{"formula": "Ti3MoSi4", "sg": "Cmc21", "case": "Ge substituting for Si (site 3 of 3), 12.5% Ge", "xc": "DFT (r2SCAN)", "DOS within ~0.4 eV of E_F [states/eV per atom]": 0.554}
{"formula": "tetragonal Ti3Pt2Ga", "sg": "P4/mmm", "case": "neutral Pt vacancy, pure-element reservoirs, 24-atom supercell", "xc": "MACE-MPA-0 (machine-learned potential)", "defect formation enthalpy ΔH_f [eV]": 3.01}
{"formula": "tetragonal Ga2Se2Te", "sg": "I41md", "case": "Ti substitutional on Ga, 1 out of 16", "xc": "r2SCAN+rVV10", "remark": "doubtful: it includes the strain energy of another functional's geometry", "substitution energy E_sub [eV]": -0.31}
{"formula": "trigonal ordered Hf0.25Zr0.75Se1.5Te0.5", "sg": "P3m1", "case": "Br substitutional on Se (site 2 of 6), 1 out of 18", "xc": "r2SCAN+D3(BJ)", "cell parameter a [Å]": 3.821, "lattice constant c [Å]": 25.44, "doped-site bond distance d_avg, averaged over the 3 nearest neighbours [Å]": 2.825, "relative change in mean atomic volume [%]": 0.094}